First-principles data

The reaction Si-H + H2 → Si-H + H2 of one molecule with one Si-H bond in hydrogenated amorphous silicon carbonitride (SiCN:H) with 39% H (modelled as Si36N22C28H54) (at one 1.46 Å bond picked for a low product, with the attacked Si bonded to 1 H and 3 N, and the leaving H to 1 Si) was studied in r²SCAN+rVV10 (remark: the glass is a bond-switching model; other bonds change too), where its ZPE correction to the barrier measured from the separated reactants (free gas and empty glass) equals 0.09 eV.